Computed values

Zr(CH₃)F₃(ads) → ZrF₃(ads) + CH₃(ads) on Al-terminated ZrAl3-type ZrAl₃(110) by rev-vdW-DF2 => Zr–C distance in the transition state, breaking bond 3.73 Å, magnitude of the TS imaginary frequency with the slab atoms held fixed 24 1/cm, transition-state net Bader charge of the adsorbate -0.87 e, ZPE difference between transition state and initial state 0.01 eV